clean Al(111), surface Al atom (bonded to 7 Al, and to Si of the adsorbate; 0.3 Å above the adsorbate-free surface's top heavy atom) beside the adsorbed product of the step SiHMe3 → SiMe3* + H*, θ = 0.91 nm⁻² | r²SCAN on r²SCAN+rVV10 geometries (remark: the product may have lower forms) | Bader atomic charge q(Al) in the electronic ground state: 0.82 e | Q$_{Bader}$ of Al (final state, incl. core-hole charge): -0.78 e
α-Al2O3 (R-3c), interstitial Co, charge -1 | r2SCAN meta-GGA | Bader atomic charge at a single Al site (distance to defect centre: 3.2 Å): 2.51 e | Bader atomic charge at a single Al site (distance to defect centre: 3.4 Å): 2.51 e | Bader atomic charge at a single Al site (distance to defect centre: 4.4 Å): 2.50 e
clean Cu(111), Al atom (in C2H6Al; bonded to 2 C, and to 3 Cu of the surface) of the adsorbed product of the step AlHMe2 → AlMe2* + H*, θ = 1.14 nm⁻² | r²SCAN on r²SCAN+rVV10 geometries (remark: the product may have lower forms) | Bader atomic charge q(Al) in the electronic ground state: 2.02 e | Q$_{Bader}$ of Al (final state, incl. core-hole charge): 1.30 e | extra electrons in the adsorbate's Bader volumes with the core hole relative to the ground state (overestimate of charge transfer): 1.38
(OH + H)/AlN(10-10) (one Al-OH bond per top Al, one N-H bond per top N), Al atom (bonded to 3 Cl, and to O of the surface) of intact adsorbed AlCl3, θ = 1.08 nm⁻² | r²SCAN on r²SCAN+rVV10 geometries (remark: the surface is metastable, as it has a lower form; a bond of the surface opens) | Bader atomic charge q(Al) in the electronic ground state: 2.42 e | Q$_{Bader}$ of Al (final state, incl. core-hole charge): 2.68 e | extra electrons in the adsorbate's Bader volumes with the core hole relative to the ground state (overestimate of charge transfer): 0.19
zinc-blende AlAs (F-43m), Si on Al's site next to Te on As's site, charge 0, atom: Al with 3 As at 2.44 to 2.45 Å and 1 Te at 2.64 Å, 2.6 Å from the defect | r2SCAN meta-GGA | ground-state q$_{Bader}$(Al): 1.98 e | Bader charge difference Δq of Al (defective minus pristine crystal): -0.01 e